First-principles data

CHCHCHCHCH* → CHCHCH* + C<sub>2</sub>H<sub>2</sub>* on Al-terminated NiAl(100)
functional: rev-vdW-DF2
remark: this method missed its lab check
activation barrier relative to the adsorbed reactant: 0.74 eV

reaction Al(N(CH3)2)3* → Al(N(CH3)2)2* + N(CH3)2* on Al-terminated θ-CuAl2(001) precovered with 2.2 Me-amd per nm², 1.83 nm² cell, Me-amd: N,N'-dimethylacetamidinate
functional: rev-vdW-DF2
remark: this method missed its lab check on clean surfaces' barriers; the layer rearranges into a higher form than its reference, and a lower one may exist; the layer has a lower arrangement that the search missed
activation barrier relative to the adsorbed reactant: 1.19 eV

reaction Ru(dmpd)2* → Ru(dmpd)* + dmpd* on Ru(0001) precovered with 1.3 dmpd per nm², 1.59 nm² cell, dmpd: 2,4-dimethylpentadienyl
functional: optB88-vdW//rev-vdW-DF2
remark: the same calculation in rev-vdW-DF2 missed its lab check on clean surfaces' barriers; the saddle is mainly another motion than the bond's breaking
activation barrier relative to the adsorbed reactant: 1.15 eV

the reaction H2* → 2 H* on Al/Ir-terminated IrAl(110) precovered with 8.8 Cl per nm², 1.02 nm² cell
functional: rev-vdW-DF2
remark: this method missed its lab check on clean surfaces' barriers; the barrier may be too low, as DFT didn't follow the whole path
activation barrier relative to the adsorbed reactant: 1.59 eV
E<sub>TS</sub> − E(gas-phase reactant): 1.53 eV

reaction Al(acac)(CH3)* → Al(acac)* + CH3* on Al-terminated Ni2Al3(10-11), acac: acetylacetonate
functional: optB88-vdW//rev-vdW-DF2
remark: the same calculation in rev-vdW-DF2 missed its lab check; only an estimate, as no saddle converged
activation barrier relative to the adsorbed reactant: 0.97 eV

the reaction Ni(CH2CHCH2)(Cp)* → Ni(cyclo[CCHCHCHCH])(CH2CHCH2)* + H* on Ni/Si-terminated NiSi(111) precovered with 3.5 CH3 per nm², 1.16 nm² cell
functional: RPBE//rev-vdW-DF2
remark: the layer rearranges into a higher form than its reference, and a lower one may exist; the barrier may be far too high, as the path may not begin at the reactant's lowest pose; the reactant is unbound in this method, so this means little
activation barrier relative to the adsorbed reactant: 1.46 eV

MoO<sub>2</sub>Br<sub>2</sub>* → MoO<sub>2</sub>Br* + Br* on Cl-precovered, Si-terminated tetragonal MoSi<sub>2</sub>(112) (8.1 Cl/nm²), slab cell with a surface area of 1.24 nm²
functional: r2SCAN+rVV10//rev-vdW-DF2
remark: the same calculation in rev-vdW-DF2 missed its lab check on clean surfaces' barriers; the surface itself rearranges; an adsorbed state may be short-lived; the layer has a lower arrangement that the search missed; the barrier may be far too high, as the path may not begin at the reactant's lowest pose; the saddle has no imaginary mode on a rigid slab; the layer rearranges into a higher form than its reference, and a lower one may exist; may include a further rebuilding of the surface
activation barrier relative to the adsorbed reactant: 1.86 eV

reaction Co(acac)2* → Co(acac)* + acac* on Si-terminated CoSi2(111) precovered with 2.7 acac per nm², 1.49 nm² cell, acac: acetylacetonate
functional: r2SCAN+rVV10//rev-vdW-DF2
remark: the same calculation in rev-vdW-DF2 missed its lab check on clean surfaces' barriers; an adsorbed state may be short-lived; the barrier may be far too high, as the path may not begin at the reactant's lowest pose; the layer rearranges into a higher form than its reference, and a lower one may exist; the search may have missed a lower arrangement of the layer; may be bound too weakly, as this method favours another spin
activation barrier relative to the adsorbed reactant: 1.40 eV

the reaction Rh(C2H4)2(Cp)* → Rh(C2H4)2* + (Cp)* on Rh(111) precovered with 5.1 O per nm², 1.57 nm² cell
functional: optB88-vdW//rev-vdW-DF2
remark: the same calculation in rev-vdW-DF2 missed its lab check on clean surfaces' barriers; only an estimate, as no saddle converged
activation barrier relative to the adsorbed reactant: 1.03 eV

reaction Ir(C2H4)2(Cp)* → Ir(cyclo[CCHCHCHCH])(C2H4)2* + H* on Ir(111) precovered with 1.9 (Cp) per nm², slab cell with a surface area of 1.61 nm²
functional: r2SCAN+rVV10//rev-vdW-DF2
remark: the same calculation in rev-vdW-DF2 missed its lab check on clean surfaces' barriers; the layer has a lower arrangement that the search missed; the barrier may be too high, as the path starts above the reactants' lowest state
activation barrier relative to the adsorbed reactant: 0.36 eV

the reaction AlCl3* → AlCl2* + Cl* on Al-terminated RuAl(100) precovered with 1.9 PF3 per nm², 1.07 nm² cell
functional: optB88-vdW//rev-vdW-DF2
remark: the same calculation in rev-vdW-DF2 missed its lab check on clean surfaces' barriers
activation barrier relative to the adsorbed reactant: 0.49 eV
E<sub>TS</sub> − E(gas-phase reactant): -2.07 eV

H<sub>2</sub>* → 2 H* on C<sub>6</sub>H<sub>6</sub>-precovered Mo(321) (1.8 C<sub>6</sub>H<sub>6</sub>/nm²), slab cell with a surface area of 1.67 nm²
functional: RPBE//rev-vdW-DF2
remark: it may split as it lands
activation barrier relative to the adsorbed reactant: 0.03 eV